{"formula": "clean Ge(001)-2×1 with −3.0% in-plane biaxial strain", "case": "reaction BH3(g) → BH2* + H* (dissociative adsorption) at the two atoms of one dimer (bare Ge and bare Ge), slab model with a 2.41 nm² lateral cell", "xc": "HSE06-D3(BJ)//r²SCAN+rVV10", "remark": "r2SCAN+rVV10 missed its lab check on barriers; other bonds change too", "Ea,rev [eV]": 0.16}
{"formula": "gas-phase dissociative electron attachment e⁻ + 1-C6H12 → CH2CHCH2CH2 + C2H5⁻", "case": "parent molecule: 1-hexene", "xc": "ωB97M-V//ωB97X-D3(BJ)", "remark": "not checked against measurements", "0 K thermochemical threshold energy [eV]": 3.97}
{"formula": "clean Mo(110) surface", "case": "reaction [C6H5N]H* + MoOF4 → [C6H5N]MoOF3* + HF at a full inhibitor layer of aniline (bound by aniline → C6H6N* + ½ H2; 2.6 per nm²), 1.54 nm² slab cell, gas phase at 10 Pa", "xc": "transition-state theory on rev-vdW-DF2//r²SCAN+rVV10", "remark": "not checked against measurements; each molecule is taken to wait as the bound ion; its electronic state is in doubt; the adsorbed precursor is ionized, so this holds only at about one per cell; with estimated vibrations", "activation energy for reaction out of the adsorbed state from the Arrhenius equation at 400 °C [eV]": 1.89, "base-10 logarithm of the unimolecular rate constant from the adsorbed state in s⁻¹ at 400 °C": -2.2}
{"formula": "gaseous MnO", "case": "name: manganese monoxide", "xc": "ωB97M-V without VV10//ωB97X-D3(BJ)", "dipole moment [D]": 5.40}
{"formula": "gas-phase dissociative ionization e⁻ + SnH2(NMe3) → SnH2⁺ (as loosely held pieces) + NMe3 + 2 e⁻", "xc": "r²SCAN-D4//ωB97X-D3(BJ)", "remark": "not checked against measurements", "0 K thermochemical threshold energy [eV]": 8.90}
{"formula": "lanthanum-doped wurtzite AlN (8.33% of cation sites) with dopants filling consecutive basal planes in turn", "case": "unstrained single-domain Al44La4N48 supercell", "xc": "r²SCAN+rVV10", "remark": "not checked against measurements", "elastic modulus C11 [GPa]": 339, "elastic modulus C12 [GPa]": 130, "elastic modulus C13 [GPa]": 108, "elastic modulus C33 [GPa]": 325, "elastic modulus C44 [GPa]": 85}
{"formula": "amorphous In-Ga-Zn-O (In:Ga:Zn = 3:1:1)", "case": "O atom (bonded to 2 In and 2 Zn at 2.01 to 2.21 Å), non-defective cell, melt-quench realization 2", "xc": "LAK on r²SCAN geometries", "remark": "such values missed their lab check; a learned potential made the glass", "C_Q(¹⁷O) [MHz]": -2.31}
{"formula": "wurtzite gallium nitride", "sg": "No. 186", "case": "tungsten interstitial, charge +3, spin 1/2, about Cs symmetry, nucleus: Ga with 4 N at 1.91 to 2.02 Å, 2.91 Å from the atom with the most spin", "xc": "HSE06", "remark": "the isotropic part lacks core polarization", "⁶⁹Ga isotropic hyperfine coupling [MHz]": 19.0, "b(⁶⁹Ga) (axial hf term, A∥ = a + 2b) [MHz]": 0.76}
{"formula": "isolated Co adatom at the A step of stepped Cu(111) (square microfacet)", "xc": "transition-state theory on RPBE with r²SCAN+rVV10's prefactor", "remark": "the same calculation in r2SCAN+rVV10 missed its lab check on barriers", "Γ_hop per path for step descent at 25 °C [s⁻¹]": 280, "Γ_hop per path for step descent at 100 °C [s⁻¹]": 28000, "Γ_hop per path for step descent at 250 °C [s⁻¹]": 5.2e+06, "Γ_hop per path for step descent at 400 °C [s⁻¹]": 9.5e+07}
{"formula": "the gas-phase reaction AlH(N(CH3)2)2 → AlH2(N(CH3)2) + CH3NCH2", "xc": "r²SCAN+rVV10//PBE0-D3(BJ)", "remark": "the same calculation in ωB97M-V missed its lab check", "298 K enthalpy of reaction [kJ/mol]": 175.5}
{"formula": "a-Si3N4 with 4.3 NH2/nm² and 4.3 NH/nm²", "case": "reaction Mo(CO)6 → Mo(CO)5* + CO at a full inhibitor layer of 2,2,6,6-tetramethyl-3,5-heptanedione (enol) (bound by Hthd + NH2* → C11H19O2* + NH3; 1.7 per nm²), less one molecule per cell,, 1.16 nm² of surface per supercell", "xc": "rev-vdW-DF2//r²SCAN+rVV10", "remark": "not checked against measurements; its edge-sharing tetrahedra may be unusually reactive; one patch of a glass that a learned potential made; the reference layer relaxed to a lower form; the slab has a lower form", "ETS relative to the separated reactants [eV]": 0.76, "surface reaction barrier starting from the adsorbed state [eV]": 1.27, "ΔETS, inhibited minus uninhibited surface, each at its best site [eV]": 0.10, "reaction energy with the products still adsorbed, referenced to the separated reactants [eV]": 0.43, "reaction energy between isolated reactants and isolated products [eV]": 0.53}
{"formula": "SF6 adsorbed on bare Co(0001)", "case": "coverage 1.19 per nm², intact", "xc": "r²SCAN+rVV10", "remark": "at best metastable, as a reacted form is lower in r2SCAN+rVV10", "net charge of the adsorbed species by Bader partitioning [e]": -0.07, "change in work function on adsorption (ΔΦ) [eV]": -0.19, "absolute value of the Hirshfeld magnetic moment on the adsorbate [μ_B]": 0.03}
{"formula": "alpha-alumina", "sg": "No. 167", "case": "substitutional antimony on the aluminum site, charge 0, atom: O with 3 Al at 1.81 to 1.91 Å, 1 Sb at 2.12 Å and 1 O at 2.32 Å, 2.1 Å from the defect", "xc": "r²SCAN ΔSCF", "remark": "such values missed their lab check", "O 1s binding energy shift with respect to the pristine bulk [eV]": -0.69, "O 1s BE shift due to initial-state effects, relative to the perfect lattice [eV]": -0.25, "final-state contribution to the O 1s core-level shift relative to the perfect crystal [eV]": -0.44}
{"formula": "electron-attachment-induced cleavage of vapor-phase CBrI into neutral CI and the atomic bromine anion", "xc": "CCSD(T)//ωB97X-D3(BJ)", "remark": "not checked against measurements", "0 K thermochemical threshold energy [eV]": -0.60}
{"formula": "a regular O atom near the interface of amorphous HfO2 on amorphous In2O3", "case": "2.6 Å into the amorphous In2O3 from interface 2, total charge +1, reaction: O-H → H on another O, sought towards the channel's middle", "xc": "HISS", "remark": "one path at one site in one model; an end point may not be fully relaxed; may include a change elsewhere in the stack; the end differs between HSE06 and r2SCAN; not checked against measurements", "Ea,rev [eV]": 0.77, "ΔE = E_final − E_initial [eV]": -0.69}
{"formula": "the gas-phase dissociative ionization e⁻ + SeF2 → SeF + F⁺ + 2 e⁻", "xc": "CCSD(T)//ωB97X-D3(BJ)", "remark": "not checked against measurements", "0 K thermochemical threshold energy [eV]": 20.89}